Calculated properties

SiI₂OCH₃* → CH₃O* + SiI₂* on Si-terminated TaSi₂(101̄2) by harmonic transition-state theory on RPBE//rev-vdW-DF2 → log10 of the forward rate constant in s⁻¹ at 200 °C 11.8, log10 of the forward rate constant in s⁻¹ at 300 °C 12.0, log10 of the forward rate constant in s⁻¹ at 400 °C 12.1, log₁₀(k_−1/s⁻¹), reverse step, per site with θ = 1 for each reacting adsorbate, T = 300 °C 12.2
Si0.5Ge0.5(100), with OH on each dimer's Si and H on its Ge, on alternate sides of the row, band of the Ge-H stretch of GeH bonded to three Si (one mode per cell), supercell cross-section 1.2 nm² by rev-vdW-DF2 (remark: not checked against measurements; one random arrangement of the alloy) → I_IR per cell (E ⊥ surface) 12 km/mol
bare RuAl(110) surface, surface Ru atom (bonded to 6 Al and 4 Ru, and to Cl and Mo of the adsorbate; 0.2 Å above the adsorbate-free surface's top heavy atom) beside reacted MoOCl4 (split into Cl3MoO (on Al and Ru) and Cl (on Al and Ru)), at a coverage of 1.00/nm² by PBEsol ΔSCF on r²SCAN+rVV10 geometries (remark: its lab check passed, but had no case like this; other products may be lower) → Ru 3d5/2 relative binding energy (substrate line set to zero) 0.23 eV
cubic CoSi (P2₁3), (1 0 0) surface plane, outer planes as cut: Co/Si/CoSi/Co at depths of 0.0/0.1/0.9/2.2 Å by optB88-vdW//rev-vdW-DF2 (remark: not checked against measurements) → work function Φ 4.8 eV [experiment: CoSi (P213): work function 4.87 eV (polycrystal)]